Computed values

Formula  Space group  Functional  Spectral reflectance R(λ) at 450 nm [%]  Spectral reflectance R(λ) at 550 nm [%]  Spectral reflectance R(λ) at 633 nm [%]  Spectral reflectance R(λ) at 650 nm [%]
BaMg13  Fm-3c  r²SCAN  82  81  82  82
PdCuGa6  C2/m  r²SCAN  73  70  69  69